Within r2SCAN+rVV10, a surface Hf atom (bonded to 7 O; 1.5 Å below the adsorbate-free surface's top heavy atom) beside the adsorbed product of the step O-H* + SiMe3(NMe2) → O-SiMe3* + HNMe2 on hydroxylated monoclinic HfO2(-111), with 2.3 terminal OH and 2.3 bridging OH per nm² (coverage 0.76 per nm²) (remark: the product may have lower forms) is found to have a shortest bond length Hf-O of 2.10 Å and a longest bond length Hf-O of 2.30 Å.